compound & symmetry & system & method & result \\
\hline
LiBiO2 & C2/c & - & r2SCAN+rVV10 & calculated band gap 1.76 eV \\
AuSr₂O₂I & R3̄m, rhombohedral & - & DD-r2SCANH with spin-orbit coupling & calculated band gap 4.09 eV \\
L12 Pd₃Y & Pm3̄m, cubic & - & r2SCAN & magnetic moment 0.00 μ_B/atom \\
CuSe₃Br & Pmna, orthorhombic & Hᵢ center & the study of a defect (r2SCAN+rVV10, against HSE06's band edges) & E_form (mid-gap Fermi level, growth conditions favoring the defect) 1.62 eV; formation energy of H_i⁺ at the VBM 1.11 eV \\
Ni₂PaSi₂ & I4/mmm, tetragonal & - & r2SCAN & magnetic moment 0.00 μ_B/atom \\
Bi3InO6 & Ia-3 & - & r2SCAN & volumetric mass density 8.55 g/cm³; energy above the convex hull of competing phases 108 meV/atom; atomization energy per atom 3.95 eV/atom \\
TiLaGe & I4/mmm, tetragonal & - & r2SCAN+rVV10 & magnetic moment 0.67 μ_B/atom \\
La₂TeS₂ & Immm, orthorhombic & - & r2SCAN+rVV10 & magnetic moment 0.00 μ_B/atom \\
LiSbClF5 & P1 & - & r2SCAN+rVV10 & E_f -2.49 eV/atom \\
Ga₅Te₈ & P4̄2m, tetragonal & (001) surface plane & r2SCAN & surface energy γ 0.04 J/m² \\
Cu2IBr & P4/nmm & (001) surface & r2SCAN+rVV10 & semilocal ionization energy 4.72 eV; semilocal electron affinity χ = E_vac − E_C 3.22 eV \\
Ca(OCN)2 & Fdd2 & - & r2SCAN & volumetric mass density 2.29 g/cm³; atomization energy per atom 5.88 eV/atom \\